{"formula": "Cu3Au-type Ir3Hf", "xc": "HSE06", "elastic constant C44 [GPa]": 241.2, "Voigt-Reuss-Hill Poisson ratio ν_VRH": 0.241, "polycrystalline P-wave velocity [km s⁻¹]": 5.234, "polycrystalline transverse sound velocity [km s⁻¹]": 3.057, "θ_D^el [K]": 407.6}